Calculated properties

formula & space group & case & functional & vacancy-induced change in total magnetic moment [μ_B] \\
\hline
ordered MgSe$_{0.5}$S$_{0.5}$ & P$\bar{4}$m2 & neutral vacant magnesium site & r2SCAN+rVV10 & 0.00 \\
Cu2MgSiTe4 & I-42m & neutral tellurium monovacancy (V_Te) & r2SCAN+rVV10 & 0.00 \\
In$_2$Ti$_2$O$_7$ & C2/m & neutral vacant oxygen site & r²SCAN & 0.00 \\
Sc$_2$FeIr$_5$B$_2$ & P4/mbm & neutral vacant iron site & r²SCAN & -5.68 \\
Gd$_3$Y$_{13}$O$_{24}$ & P1 & neutral vacant gadolinium site & r²SCAN & 8 \\
Zn$_2$ScSbO$_6$ & R3 & neutral vacant oxygen site & r²SCAN & 0.00 \\
beta-ZnMoO$_4$ & - & neutral vacant oxygen site & r²SCAN & 0.36 \\
BaGe$_4$O$_9$ & C2 & neutral vacant oxygen site & HSE06 & 0.00 \\
K$_2$Pd$_3$Se$_4$ & Fddd & neutral vacant selenium site & r²SCAN & 0.00 \\
Ca2Pd6Sb & C2/m & neutral Ca vacancy & r²SCAN & 0.00 \\
CaAgGe & C2/m & neutral vacant calcium site & r²SCAN & 0.00 \\
Cs2CdSe2 & Ibam & neutral Se vacancy & HSE06 & 0.00 \\